Calculated properties

strontianite (SrCO3) (Pnma) was studied in SevenNet-0 (machine-learned potential), where its formation energy per atom equals -2.34 eV per atom. Experimentally, SrCO3 (Pnma) has a formation enthalpy of -1220.1 kJ/mol (298 K).